DFT results

- orthorhombic Ni₃Sn in Pmmn: linear response in r²SCAN λ_e-ph 0.142
- GaSiO3 in P21: DFT (PBEsol) cell volume per atom 15.0 A^3/atom